Within r2SCAN+rVV10, the etch step (*O)SiF3 + CH2F2(g) → *OCH2F + SiF4(g) (CH2F2 breaking the last Si-O back bond; once the site has reacted with 2 HF) on α-cristobalite SiO2(101) surface with 4.9 single silanols/nm² (A_cell = 1.63 nm²) is found to have an interatomic distance between the newly bonded O and C atoms in the product of 1.39 Å.